First-principles data

formula	symmetry	case	functional	remark	E<sub>bind</sub> for the most energetically favourable geometry found (positive if bound) [eV]
Cu	Fm-3m	pair of substitutional iridium (replacing copper) and interstitial nitrogen atoms, 108-site supercell	PBEsol on rescaled r2SCAN geometries	not checked against measurements; may not be converged with the k-mesh	0.023
Ru	P6<sub>3</sub>/mmc	pair of substitutional molybdenum (replacing ruthenium) and interstitial oxygen atoms, 96-site supercell	DFT-r2SCAN	not checked against measurements	0.496